DFT results

- near-interface Si dangling bond (three N neighbours) with an extra O, Si₃N₄ on polar-face Al₀.₂₅Ga₀.₇₅N, 1.0 Å inside the a-Si₃N₄ layer, measured from interface 2 with the N-face (0001̄) of Al₀.₂₅Ga₀.₇₅N: TASK (remark: one site in one model; a lower structure may be missing; the passivant also bonds to other atoms; its rebonding leaves an atom further out short of a bond; the same calculation in HSE06 missed its lab check) E_t − E_v (+1/-1), Al₀.₂₅Ga₀.₇₅N 1.40 eV
- N on O's site near the interface of Al2O3 on Al0.25Ga0.75N(0001), 4.7 Å into the amorphous Al2O3 from interface 1, the Ga face, (0001), of Al0.25Ga0.75N against Al2O3, at a site bonded to 3 Al: HISS (remark: one site in one model; one charge is only metastable; the glass itself may hold the carrier; includes a wider rearrangement of the stack; the same calculation in HSE06 missed its lab check) E_t − E_v (+3/+2), Al₀.₂₅Ga₀.₇₅N -0.29 eV
- an Al vacancy near the interface of SiO2 on the polar faces of Al0.25Ga0.75N, 3.9 Å into the Al0.25Ga0.75N from interface 2, the N face, (000-1), of Al0.25Ga0.75N against SiO2, at a site bonded to 4 N: TASK (remark: one site in one model; a metastable level in HSE06; the defect moves or rebonds away from this site; not converged with the cell's size; a broken-symmetry spin state; the same calculation in HSE06 missed its lab check) E_t − E_v (+2/+1), Al₀.₂₅Ga₀.₇₅N 0.09 eV